crystal & symmetry & theory & result \\
\hline
cubic Laves phase CaPt2 & - & GGA-PBE & enthalpy of formation -0.94 eV atom⁻¹ \\
KMnFeF7 & Imma, No. 74 & r²SCAN+U & calculated minimum direct band gap 2.15 eV \\